DFT results

Compound  Space group  Case  Theory  Remark  Resistivity at 300 K [μΩ cm]  lab value
Ti₄AlSn  C2/m  -  PBEsol  -  34.4  -
MgLaNi₂Si₂  P3̄m1  -  PBEsol  -  40.2  -
TaNiSi  F4̄3m  +2% biaxial strain in the (001) plane, other dimensions held  PBEsol  -  65.0  -
BaInAu₂Zn  I4̄m2  -  r²SCAN  -  28.1  -
Ti4PdInC2  P-6m2  on the lattice of Ti4CuInC2  r²SCAN  -  59.8  -
Ti₅W₄  P3̄m1  on the lattice of V5W4  r²SCAN  -  63.1  -
MgY2Ag  Fm-3m  -  PBEsol  -  53.2  -
Mg₃Zr  P6̄m2  -  r²SCAN  -  23.1  -
IrCu5  R32  -  PBEsol  -  9.4  -
Sc2GeN  P63/mmc  -  PBEsol  -  23.8  -
SrCu₂  P6/mmm  on the lattice of SrZn2  PBEsol  -  9.3  -
Pd₂Si  P4/nmm  -  PBEsol  doubtful  19.8  Pd2Si (P-62m): resistivity 30 μΩ cm